Computed values

Ir(MeCp)(cod)–purge–HI–purge–H2–purge cycle for thermal ALD of Ir on Ir(111), doses: 10 Pa for 2 s then 100 Pa for 10 s then 100 Pa for 10 s, with 5 s purges, cod: 1,5-cyclooctadiene / a mean-field microkinetic model on optB88-vdW//rev-vdW-DF2 (worse than guessing on published processes) (remark: this model missed its lab check; the model has no sink for the precursor's carbon, so any that stays limits growth; self-limited growth, with solid C favoured) / net Ir growth per cycle (400 °C) 0.43 atoms/nm²